Calculated properties

When H_P in GaP (charge state +2, H relaxed off-center) is calculated with GGA-PBEsol (remark: rough, as an atom is too loosely held to be harmonic), the k_stretch(H–Ga) for the Ga closest to H among those adjacent to it or to its initial site is 7.0 eV/Å² and the stretching constant k(H–Ga) for the 2nd–4th nearest Ga among atoms neighboring H or its starting site is -0.6 eV/Å².